DFT results

Crystal	Symmetry	Functional	Fermi-level density of states [per eV per atom]
Sr3Mn2RhO9	P-3m1, no. 164	r²SCAN+U	0.25